Calculations on a free-standing (0001) film of 6 cation layers cut from layered hexagonal (P63/mmc) ZnO (indexed on a 3.4 × 3.4 × 4.4 Å cell, bare) with r2SCAN+rVV10 (remark: not checked against measurements) yield a surface stress along the cell's 3.42 Å edge (positive if tensile) of 2.85 N/m, a surface stress perpendicular to the cell's 3.42 Å edge (positive if tensile) of 2.84 N/m and a magnitude of the shear surface stress along the cell's 3.42 Å edge of 0.00 N/m.